An In-vacancy complex in silicon-I (charge -1, spin 1, about D3d symmetry, nucleus: Si with 4 Si at 2.36 to 2.38 Å, 3.94 Å from the atom with the most spin, mean of 6 alike) was studied in r2SCAN on HSE06 geometries, where its net spin on the atom (in its Voronoi cell) equals 0.013 electrons.